When KSn3As3 (#62) is calculated with r2SCAN+rVV10, the mass density is 5.08 g/cc, the formation energy with respect to competing phases is -30 meV per atom and the cohesive energy E_c is 3.25 eV/atom. When TiMn2Al5 (#139) is calculated with DFT (r2SCAN), the mass density is 4.18 g/cc, the formation energy with respect to competing phases is -8 meV per atom, the cohesive energy E_c is 4.03 eV/atom and the N(E_F) is 0.28 per eV per atom. When CsYI4 (#15) is calculated with r2SCAN+rVV10, the mass density is 3.52 g/cc, the formation energy with respect to competing phases is 67 meV per atom and the cohesive energy E_c is 3.44 eV/atom. When K3Eu(PO4)2 (#11) is calculated with DFT (r2SCAN), the mass density is 3.84 g/cc, the formation energy with respect to competing phases is -57 meV per atom and the cohesive energy E_c is 5.14 eV/atom. When SrMg2Cl6 (#162) is calculated with r2SCAN+rVV10, the mass density is 2.59 g/cc, the formation energy with respect to competing phases is 18 meV per atom and the cohesive energy E_c is 3.94 eV/atom. We ran DFT (r2SCAN) on Ta13Sn3 (#38) and found that its mass density is 15.05 g/cc, its formation energy with respect to competing phases is 93 meV per atom, its cohesive energy E_c is 7.07 eV/atom and its N(E_F) is 0.71 per eV per atom. When La2InBi4 (P-4m2) is calculated with r2SCAN+rVV10, the mass density is 8.91 g/cc, the formation energy with respect to competing phases is 14 meV per atom, the cohesive energy E_c is 3.79 eV/atom and the N(E_F) is 0.26 per eV per atom. When PbHfO3 (R-3) is calculated with r2SCAN+rVV10, the mass density is 8.79 g/cc, the formation energy with respect to competing phases is 76 meV per atom and the cohesive energy E_c is 6.42 eV/atom. When Mg2CdSe3 (#36) is calculated with r2SCAN+rVV10, the mass density is 4.11 g/cc, the formation energy with respect to competing phases is 14 meV per atom and the cohesive energy E_c is 3.39 eV/atom. We ran r2SCAN+D4 on tetragonal LaBiOS2 and found that its mass density is 6.23 g/cc and its formation energy with respect to competing phases is -4 meV per atom. Measurements on BiFeO3 (R3c) find a density of 8.38 g/cm³ (bulk). We ran r2SCAN+U on rhombohedral BiFeO3 (R3c) and found that its mass density is 8.29 g/cc and its formation energy with respect to competing phases is 4 meV per atom. Experiment gives ThTi2O6 (C2/c) a density of 6.462 g/cm³ (α, single crystal, from lattice constants, X-ray). When ThTi2O6 (C2/c) is calculated with DFT (r2SCAN), the mass density is 6.43 g/cc, the formation energy with respect to competing phases is 2 meV per atom and the cohesive energy E_c is 7.21 eV/atom. Experimentally, V8C7 (P4332) has a density of 5480 kg/m³ (cubic). When V8C7 (#212) is calculated with DFT (r2SCAN), the mass density is 5.71 g/cc, the formation energy with respect to competing phases is 3 meV per atom, the cohesive energy E_c is 6.69 eV/atom and the N(E_F) is 0.51 per eV per atom. We ran DFT (r2SCAN) on Sr2PdTiO6 (#148) and found that its mass density is 5.90 g/cc, its formation energy with respect to competing phases is 4 meV per atom and its cohesive energy E_c is 5.48 eV/atom. We ran DFT (r2SCAN) on Rh3Sn2 (#164) and found that its mass density is 10.19 g/cc, its formation energy with respect to competing phases is 72 meV per atom, its cohesive energy E_c is 4.92 eV/atom and its N(E_F) is 0.28 per eV per atom. We ran r2SCAN+rVV10 on CsCdP (#194) and found that its mass density is 4.79 g/cc, its formation energy with respect to competing phases is 28 meV per atom and its cohesive energy E_c is 2.35 eV/atom. When Cd2V2O7 (#227) is calculated with DFT (r2SCAN), the mass density is 5.96 g/cc, the formation energy with respect to competing phases is 108 meV per atom and the cohesive energy E_c is 4.92 eV/atom. We ran DFT (r2SCAN) on triclinic Cu4O(AsO4)2 and found that its mass density is 5.01 g/cc, its formation energy with respect to competing phases is 14 meV per atom and its cohesive energy E_c is 4.15 eV/atom. When Hf4GeSi7 (#2) is calculated with DFT (r2SCAN), the mass density is 8.29 g/cc, the formation energy with respect to competing phases is 28 meV per atom, the cohesive energy E_c is 5.71 eV/atom and the N(E_F) is 0.22 per eV per atom. We ran DFT (r2SCAN) on La2MgSi2 (P4/mbm) and found that its mass density is 4.66 g/cc, its formation energy with respect to competing phases is -53 meV per atom, its cohesive energy E_c is 4.51 eV/atom and its N(E_F) is 0.37 per eV per atom. When Gd5Pt2Sb (I4/mcm) is calculated with DFT (r2SCAN), the mass density is 10.13 g/cc, the formation energy with respect to competing phases is 8 meV per atom, the cohesive energy E_c is 5.29 eV/atom and the N(E_F) is 0.87 per eV per atom. When Zr3Mn4Ge4 (Immm) is calculated with DFT (r2SCAN), the mass density is 7.10 g/cc, the formation energy with respect to competing phases is 42 meV per atom, the cohesive energy E_c is 4.71 eV/atom and the N(E_F) is 0.46 per eV per atom. When K2Zn2O3 (#14) is calculated with DFT (r2SCAN), the mass density is 4.12 g/cc, the formation energy with respect to competing phases is 1 meV per atom and the cohesive energy E_c is 3.43 eV/atom. When Sc2IrO6 (#136) is calculated with DFT (r2SCAN), the mass density is 5.98 g/cc, the formation energy with respect to competing phases is 47 meV per atom and the cohesive energy E_c is 6.00 eV/atom. We ran r2SCAN+U on Ag2CuCoO4 (P2/m) and found that its mass density is 7.40 g/cc and its formation energy with respect to competing phases is 1 meV per atom. We ran r2SCAN+rVV10 on Ba8Ag7PbTe8F8 (I-4m2) and found that its mass density is 6.62 g/cc, its formation energy with respect to competing phases is 71 meV per atom, its cohesive energy E_c is 4.32 eV/atom and its N(E_F) is 0.31 per eV per atom. When YSe2 (C2/m) is calculated with DFT (r2SCAN), the mass density is 5.14 g/cc, the formation energy with respect to competing phases is 26 meV per atom and the cohesive energy E_c is 4.87 eV/atom. When Mn2SiS4 (phase not stated) is measured, the density is 3.11 g/cm³ (orthorhombic). When olivine-type Mn2SiS4 is calculated with DFT (r2SCAN), the mass density is 3.21 g/cc, the formation energy with respect to competing phases is -6 meV per atom and the cohesive energy E_c is 4.24 eV/atom. We ran r2SCAN+rVV10 on BiTiNbO6 (#33) and found that its mass density is 6.75 g/cc, its formation energy with respect to competing phases is 5 meV per atom and its cohesive energy E_c is 6.17 eV/atom. When CdZnGe2As4 (#82) is calculated with r2SCAN+rVV10, the mass density is 5.48 g/cc, the formation energy with respect to competing phases is 10 meV per atom and the cohesive energy E_c is 3.09 eV/atom. When Ca2Pd9As3 (#15) is calculated with revTPSS, the mass density is 9.13 g/cc and the N(E_F) is 0.51 per eV per atom. When TbCu2Ga2 (#129) is calculated with DFT (r2SCAN), the mass density is 8.41 g/cc, the formation energy with respect to competing phases is 4 meV per atom and the N(E_F) is 0.46 per eV per atom.